α-cristobalite SiO2(101) with 4.9 single silanols per nm², band of the bend of CH bonded to two C and Hf (mixed with the C-C stretch of CH bonded to two C and Hf; the 3rd highest in wavenumber of 6 such; 2 modes per cell) at the reacting site after the step O-Hf(C5H5)(NMe2)2* → O-HfH(C5H5)(NMe2)* + MeN=CH2 (earlier: HfCp(NMe2)3 binds at O-H and loses NMe2 as HNMe2), 1.6 nm² cell by rev-vdW-DF2 (remark: not checked against measurements; the product may have lower forms) → infrared intensity per cell for polarization perpendicular to the surface 1.2 km/mol
otherwise H-covered 4H-SiC(000-1) with bilayer steps, band of the umbrella of SiH3 bonded to Si (one mode per cell) at the reacting site after the step SiH4(g) → SiH3* + H* (at an atom of a step's edge and the lower terrace's nearest (bare Si and bare C); with very narrow terraces), simulation cell of 2.6 nm² by PBEsol (remark: not checked against measurements; the product may have lower forms; rough, from few k-points) → in-plane IR intensity per cell (x + y) 150 km/mol
HfO₂:Mn (6.25 cat%) in the monoclinic P21/c phase with compensating V_O on 3.12% of sites, σ = 0, single SQS configuration, Hf₃₀Mn₂O₆₂ by HSE06 on r²SCAN+rVV10 geometries (remark: not checked against measurements) → relative energy with respect to the ferroelectric Pca2_1 phase -67.0 meV per formula unit
(100) surface of Si₀.₅Ge₀.₅ with each dimer capped by OH at silicon and H at germanium, the groups alternating sides along the row, Cl atom (in ClMoO2; bonded to Mo) of the adsorbed product of the step O-H* + MoO2Cl2 → O-MoO2Cl* + HCl, surface concentration Γ = 0.82 nm⁻² by r²SCAN ΔSCF on r²SCAN+rVV10 geometries (remark: not checked against measurements; one random arrangement of the alloy; the product may have lower forms) → Cl 2p3/2 initial-state shift vs. Mo-bound Cl in MoO₂Cl₂(g) -0.54 eV